DFT results

DFT-HSE06 run on Au2AgPd7Sn2 (Cm) (remark: doubtful: it includes the strain energy of another functional's geometry) finished: enthalpy of formation = -0.39 eV/atom
SevenNet-l3i5 (machine-learned potential) run on ordered Hg0.5Zn0.5Se0.5Te0.5 (Pmm2), in the CdZnSeTe lattice finished: bulk elastic modulus = 45 GPa
rVV10+SOC run on Eu-Pd-Cu-Zn compound Eu4PdCuZn2 (P-6m2) finished: net magnetic moment μ = 3.63 Bohr magnetons per atom
DFT (LDA) run on indium oxide (In2O3) (Cmc21), (001)-plane biaxial strain: +3% (remark: doubtful) finished: reciprocal of the direction-averaged inverse hole effective mass = 2.352 m_0
DFT (LDA) run on Mg2InN (R-3m) finished: lowest zone-center optical phonon frequency (negative if imaginary) = 49.12 cm⁻¹
DFT-PBEsol run on HfN2SiTi4 (P-6m2) finished: V/N = 13.2 Å³/atom
DFT-r2SCAN run on ordered Cs0.75Rb0.25SnBi (Cm), -3% strain applied along the [001] axis finished: V/N = 42.8 Å³/atom
DFT-PBEsol run on cesium mercury aluminum fluoride CsHgAlF6 (P312) finished: theoretical direct band gap = 3.196 eV